[transition-state theory on rev-vdW-DF2//r2SCAN+rVV10] bare Ru(0001), bis(ethylcyclopentadienyl)ruthenium adsorbed on a full inhibitor layer of benzenethiol (bound by PhSH → C6H5* + S* + ½ H2; 1.9 per nm²), 1.57 nm² cell (remark: not checked against measurements; with estimated vibrations): Ea(molecular desorption, 250 °C) in the Arrhenius rate law = 0.66 eV, lg(k_des/s⁻¹), molecular desorption, T = 150 °C = 10.4, lg(k_des/s⁻¹), molecular desorption, T = 250 °C = 11.9, lg(k_des/s⁻¹), molecular desorption, T = 350 °C = 12.9
[r2SCAN+rVV10] amorphous Si3N4 with surface densities of 4.3 NH2 and 4.3 NH per nm², reaction N-H* + Mo(NMe2)4 → N-Mo(NMe2)3* + HNMe2 (Mo(NMe2)4 = tetrakis(dimethylamido)molybdenum) at a full inhibitor layer of acetylacetone (enol) (bound by Hacac + NH2* → C5H7O2* + NH3; 3.4 per nm²), less one molecule per cell,, 1.16 nm² cell (remark: one patch of a glass that a learned potential made; the slab has a lower form): reacting hydrogen–nitrogen distance at the transition state, shortest of 4 = 1.02 Å, longest of the 4 reacting H–N distances at the transition state = 2.64 Å, d_short(Mo-N) of the reacting pairs at the TS = 2.12 Å, longer reacting Mo-N distance at the transition state = 2.29 Å
[ωB97X-D3(BJ)] TiBr4···HCOOH precursor complex on the gas-phase protolysis pathway to Ti(HCOO)Br3 + HBr, singlet: distance between the H and Br atoms that become bonded in the reaction = 2.23 Å, Mayer bond order of the H–Br bond formed in the reaction = 0.14
[ωB97M-V//PBE0-D3(BJ)] gas-phase reaction SnCl(NMe2)3 → SnCl(NMe2)2 + NMe2 (remark: not checked against measurements; unsure, as CCSD(T) disagrees): bond dissociation enthalpy (BDE) at 298 K = 236.3 kJ mol⁻¹, Gibbs free energy of reaction at 298 K and 1 bar = 174 kJ mol⁻¹, Gibbs free energy of reaction at 500 K and 1 bar = 129 kJ mol⁻¹, Gibbs free energy of reaction at 700 K and 1 bar = 86 kJ mol⁻¹
[PBEsol + Landauer transport] the antiphase boundary on (3 1 0) with displacement vector 1/2[1 -1 1] in CsCl-type NiAl (remark: the same calculation in r2SCAN missed its lab check on pure metals' clean boundaries): specific resistance (resistance × area) = 0.289 fΩ m², average probability of electron reflection = 22.5 %, area-normalised Landauer conductance, G/A = 0.7793 ×10¹⁵ S/m²
[harmonic transition-state theory on RPBE//rev-vdW-DF2] dissociation of surface-bound cyclo[CH(SiI)CHCHCHCH] into cyclo[CH(Si)CHCHCHCH]* and I* on Mo3Si(110) terminated by Si: log10 of the forward rate constant in s⁻¹ at 200 °C = 13.0, log10 of the forward rate constant in s⁻¹ at 300 °C = 13.1, log10 of the forward rate constant in s⁻¹ at 400 °C = 13.1, log10(k_rev/s⁻¹) at 300 °C, per site at unit coverages = 8.2
[harmonic transition-state theory on r2SCAN+rVV10//rev-vdW-DF2] the reaction SiIN(CH3)2* → N(CH3)2* + SiI* on Si-terminated tetragonal MoSi2(112) (remark: the same calculation in rev-vdW-DF2 missed its lab check on barriers; the surface itself rearranges): log10(k_rev/s⁻¹) at 300 °C, per site at unit coverages = 9.8
[r²SCAN] non-crystalline In–Ga–Zn oxide with [In]:[Ga]:[Zn] = 2:1:2, 11 O atoms (those within 4 Å of the defect) at an O vacancy holding one H (charge +1; as H on metal; the missing O was bonded to 3 In and 1 Ga; nearest metals Ga at 1.8 Å, In at 2.4 Å, In at 2.5 Å, In at 2.5 Å and Ga at 3.6 Å) (remark: not checked against measurements; a learned potential made the glass; without the cell's charged background, about 0.2 eV higher per unit of positive charge): initial-state contribution to the mean oxygen 1s binding-energy shift from the same atoms in the absence of the defect = 0.19 eV
[ωB97M-V//r2SCAN+rVV10] atomic F adsorbed on hydroxylated hexagonal La2O3(0001), with 10.0 OH per nm², coverage 0.83 per nm² (remark: not checked against measurements; one of several forms of this termination; the surface is metastable, as it has a lower form): E_slab+ads − E_slab − E_ads,free = -3.16 eV, adsorption energy using one-half the total energy of free F2 as the zero = -2.34 eV
[harmonic transition-state theory on RPBE//rev-vdW-DF2] the reaction Ni(Cp)* → Ni(cyclo[CCHCHCHCH])* + H* on Si-terminated NiSi2(111): log10 of the forward rate constant in s⁻¹ at 200 °C = -3.7, log10 of the forward rate constant in s⁻¹ at 300 °C = -0.7, log10 of the forward rate constant in s⁻¹ at 400 °C = 1.4, log10(k_rev/s⁻¹) at 300 °C, per site at unit coverages = -0.2
[r2SCAN molecular dynamics] bare TiN(100) + 1.4 O/nm², recoil ejection of TiO from the surface, kick along the outward normal to the group TiO as a whole, which has 5 Ti-N bonds to the surface and whose Ti lies 1.66 Å below the highest atom, 0.71 nm² cell at 0 K, one trajectory after a recoil of 7.891 eV: sphere-integrated magnetic moment on the TiO fragment after 167.54 fs = 1.13 Bohr magnetons
[GGA-PBEsol] polar orthorhombic (Pca21) HfO2 with Al on 18.8% of the cation sites and compensating vacancies on 4.69% of the O sites, stress-free, one quasi-random Hf26Al6O61 cell (remark: not checked against measurements; the polar phase is strongly distorted): calculated energy band gap (counting any defect levels) = 3.89 eV
[r2SCAN + T-matrix and Boltzmann transport] c-silicon, Sc_{Si} center, charge -1, no free-carrier scattering (remark: this method missed its lab check on dopants that give free carriers; its structure depends on the supercell's size): critical defect density nc for a 10% loss of lattice thermal conductivity (LTC) at 300 K = 2.5e+18 per cm³, critical defect density nc for a 50% loss of lattice thermal conductivity (LTC) at 300 K = 5.2e+19 per cm³
[LAK with a full core hole on r2SCAN geometries] amorphous In-Zn oxide (In:Zn = 1:1), hydroxyl's O at interstitial H (charge +1) (remark: such values missed their lab check; a learned potential made the glass; some sites aren't minima in HSE06; most sites include a lasting rearrangement of the glass): mean O K-edge onset energy of the 3 sites coordinated by 1 In and 2 Zn (at a cross section of 0.25 Mb, 1 eV broadening, aligned to the experimental ZnO peak) = 533.57 eV, ⟨E_onset⟩ of the O K edge (mean of 3 sites coordinated to 3 Zn, σ_abs = 0.25 Mb, broadening 1 eV, aligned to exp. ZnO peak) = 533.40 eV, mean O K-edge centroid energy for 15 sites (528–548 eV window, 1 eV broadening, calibrated against the experimental ZnO peak) = 539.32 eV, O K-edge absorption centroid (528–548 eV, 1 eV broadening, calibrated to the measured ZnO peak, minimum over 15 sites) = 538.74 eV, O K-edge absorption centroid (528–548 eV, 1 eV broadening, calibrated to the measured ZnO peak, maximum over 15 sites) = 539.71 eV, dispersion (1 s.d.) of oxygen K-edge X-ray absorption centroids across 15 sites = 0.26 eV
[r2SCAN+rVV10 on rescaled rev-vdW-DF2 geometries] Zn_Co defect 2.1 Å beneath the Al/Co-terminated (110) surface of CoAl (remark: the same calculation in rev-vdW-DF2 missed its lab check on pure metals; the slab may have a lower magnetic state): energy to replace one cobalt atom with zinc, using solid zinc and ferromagnetic solid cobalt as reservoirs = 1.00 eV, E_segr from a like site at 4.1 Å depth to this site (negative if exothermic) = -0.68 eV
[RPBE on r2SCAN geometries] nickel monosilicide (space group Pnma, no. 62), vacancy-mediated migration of Ti, on Ni's site, paired with a vacancy of Ni, axes b < a < c, rich limits set by the pure elements or spontaneous vacancies, ignoring other compounds (remark: the same calculation in r2SCAN missed its lab check; an upper bound; diffusion in real samples may be far faster): diffusion activation energy at the equilibrium vacancy concentration under Ni-rich conditions = 3.62 eV, diffusion activation energy at the equilibrium vacancy concentration under Si-rich conditions = 2.70 eV